Computed values

CaPtN [P42/mmc], +4.5% biaxial strain in the (110) plane by r2SCAN+SOC -> electronic DOS in a window of about ±0.2 eV centered on the Fermi energy 0.285 states/eV per atom, strain energy 22.08 meV atom⁻¹, average of the two in-plane principal stresses (tension taken as positive) 4.406 GPa
TaNi₆In [P4/mmm] by MS0 -> electronic DOS in a window of about ±0.2 eV centered on the Fermi energy 0.262 states/eV per atom
Zr₂Se [P6₃/mmc], ε_biax = +1% in the (112̄0) plane by GFN1-xTB (tight binding) (remark: doubtful: it relaxed to a cell whose proportions differ from the given one's by over 8%) -> electronic DOS in a window of about ±0.2 eV centered on the Fermi energy 4.173 states/eV per atom, strain energy 2.560 meV atom⁻¹, average of the two in-plane principal stresses (tension taken as positive) 0.761 GPa
CsCl-type RhAl, uniaxially strained by +2% along [110] by v2-sregTM -> electronic DOS in a window of about ±0.2 eV centered on the Fermi energy 0.298 states/eV per atom, average Fermi velocity 5.280 10⁵ m/s
HfTiMoPd [P4mm] by DFT (r2SCAN) -> electronic DOS in a window of about ±0.2 eV centered on the Fermi energy 0.623 states/eV per atom, average Fermi velocity 3.959 10⁵ m/s, Drude ħω_p (rms average over x, y and z) 4.380 eV, ħω_p,ab 4.662 eV, intraband plasma frequency ω_p (E ∥ c) 3.750 eV, ρ_0λ averaged over transport directions 12.76 10⁻¹⁶ Ω m²
D022 VAl3 [I4/mmm], +2.25% shear strain between [100] and [001] by rVV10 -> electronic DOS in a window of about ±0.2 eV centered on the Fermi energy 0.252 states/eV per atom, average Fermi velocity 1.980 10⁵ m/s, strain energy 2.467 meV atom⁻¹, shearing stress (τ) 2.387 GPa
HfZr2Au [P4/mmm] by hybrid DFT (HSE06) -> electronic DOS in a window of about ±0.2 eV centered on the Fermi energy 0.568 states/eV per atom, average Fermi velocity 3.337 10⁵ m/s, Voigt–Reuss–Hill shear modulus 54.87 GPa, modulus of elasticity (Hill average) 142.1 GPa, elastic modulus C11 195.9 GPa, elastic modulus C12 55.09 GPa
MoPt₂Zn [P4/mmm], using the MoRh₂Zn cell parameters by DFT (r2SCAN) -> electronic DOS in a window of about ±0.2 eV centered on the Fermi energy 0.590 states/eV per atom, average Fermi velocity 4.270 10⁵ m/s